{"compound": "rhombohedral Cd3Mg2S5", "space_group": "#166", "system": "(10-10) plane strained biaxially by -2%", "method": "TASK", "theoretical smallest direct gap [eV]": 2.637}
{"compound": "SnCl3", "space_group": "C2/m", "system": "at 2 GPa", "method": "LAK", "remark": "doubtful: the cells may differ in a second way, such as a distortion that only some of them made, so their differences needn't come from the stated change", "theoretical smallest direct gap [eV]": 3.096}
{"compound": "K2MgHfTe4", "space_group": "I-42m", "method": "B3PW91", "volume [Å³ per atom]": 35.8}
{"compound": "SrLaAu2P2", "space_group": "P-3m1", "system": "-3.6% uniaxial strain along [11-20]", "method": "HSE12s", "density of states within about 0.2 eV of the Fermi level [states/eV per atom]": 0.308, "energy relative to the unstrained cell [meV/atom]": 13.36, "uniaxial stress, positive in tension [GPa]": -5.157}